Task: estimate the SCAN result for InBP2 (C2/m, #12).
Answer: average DOS within approximately ±0.2 eV of the Fermi level 0.230 states/eV per atom

Task: estimate the PBE result for the titanium niobium nitride TiNbN2 (I41/amd, #141).
Answer: average DOS within approximately ±0.2 eV of the Fermi level 0.474 states/eV per atom and ΔE (vs. P-6m2 phase) -81.46 meV per atom

Task: estimate the revPBE result for B2 RhAl (Pm-3m).
Answer: average DOS within approximately ±0.2 eV of the Fermi level 0.269 states/eV per atom and avg. Fermi velocity v_F 5.735 10⁵ m/s

Q: What does WC give for Au2Ag3Pd3In2 (Pm) (Pm order with 58% unlike pairs)?
A: The average DOS within approximately ±0.2 eV of the Fermi level is 0.359 states/eV per atom.